First-principles data

r2SCAN run on BaNi2P4 [Cccm] finished: net magnetic moment = 0.00 μB per atom
r2SCAN run on hafnium zinc antimonide (Hf2ZnSb3) [No. 115] finished: net magnetic moment = 0.00 μB per atom